First-principles data

bare TiN(100) surface, reaction [C2H5O]* + MoO2Cl2 → Cl* + [C2H5O]MoO2Cl at a full inhibitor layer of ethanol (bound by EtOH → C2H5O* + ½ H2; 6.7 per nm²), less one molecule per cell,, 1.78 nm² surface unit cell, gas-phase pressure of 10 Pa; transition-state theory on rev-vdW-DF2//r²SCAN+rVV10 (remark: not checked against measurements; no saddle was found; the products lie above the transition state; with estimated vibrations); log10 of the reaction probability per collision (400 °C) -0.2
amorphous indium gallium zinc oxide with an atomic ratio of In:Ga:Zn = 1:1:4, O atom (bonded to 2 In and 1 Zn; to 2 In and 2 Zn without the defect; 3.54 Å from the defect) at interstitial H (charge -1; as a hydroxyl; nearest metals Ga at 2.5 Å, Zn at 2.7 Å, In at 2.8 Å, Ga at 3.4 Å and Zn at 3.6 Å); DFT-r2SCAN (remark: such values missed their lab check; a learned potential made the glass; metals trap two of the electrons, and in HSE06 such forms are almost never as stable as charge +1; includes a lasting rearrangement of the glass; the sign means little, as η is near 1); quadrupole coupling C_Q of ¹⁷O 3.91 MHz; field-gradient asymmetry η 0.94
D022 TaPd3 (space group I4/mmm), r2SCAN lattice parameters and atomic positions; DFT-r2SCAN; ballistic conductance per area (across the (001) plane) 0.449 ×10¹⁵ S/m²; ballistic conductance per area (across the (100) plane) 0.505 ×10¹⁵ S/m²; ballistic conductance per area (across the (110) plane) 0.545 ×10¹⁵ S/m²; ballistic conductance per area (across the (101) plane) 0.492 ×10¹⁵ S/m²; ballistic conductance per area (across the (111) plane) 0.533 ×10¹⁵ S/m²
SiHCl3 adsorption on Si-terminated MnP-type RhSi(011), axes ordered b < a < c; rev-vdW-DF2; shortest bond from adsorbate H to surface Rh 1.98 Å; longest Cl-Si bond length within the adsorbate 2.05 Å; Si-H bond length within the adsorbate 1.51 Å
otherwise Br-covered Si(001)-2×1, reaction SiH4(g) → SiH3* + H* (dissociative adsorption) at the two atoms of one dimer (bare Si and bare Si), 2.36 nm² cell; r²SCAN+rVV10; Si-Si distance at the transition state (a bond that the reaction forms) 2.84 Å; H-Si distance at the transition state (a bond that the reaction forms) 1.58 Å; Si-H distance at the transition state (a bond that the reaction breaks) 1.77 Å; lower bound on the transition state's imaginary frequency 198 cm-1
H abstraction from adsorbed SiHOC(CH3)(CHC(CH3)(O)), giving SiOC(CH3)(CHC(CH3)(O))* + H*, on Ir(211); rev-vdW-DF2 (remark: not checked against measurements); reaction energy (each species adsorbed separately) -1.15 eV
non-bridging O bonded to one Hf near the a-HfO2/1L WSe2 interface, 1.2 Å into the amorphous HfO2 from interface 1, total charge 0, reaction: O-H + H′2 → O-H′ + HH′; HISS (remark: one path at one site in one model; more than one step, with one saddle converged; not checked against measurements); forward barrier 0.81 eV; reverse barrier 0.81 eV
phosphorus at the coincidence interface joining Ru(0001) to β-Si3N4(0001), solute occupying an Ru site 1.2 Å from the interface plane, one per 1.58 nm², surface cells matched 25:3, rotated by 30°, Si3N4 strained 2.6% and 2.6%; DFT-r2SCAN (remark: not checked against measurements; an idealized interface, with no sites tried inside the Si3N4); segregation energy from a substitutional site in bulk Ru (negative if bound) -1.15 eV